DFT results

## HfZrO4 (P-1), Re on Zr's site, an ordered alloy
DD-RSH-CAM results
remark: a further charge may be stable
highest stable charge: 3 e
lowest stable charge: -5 e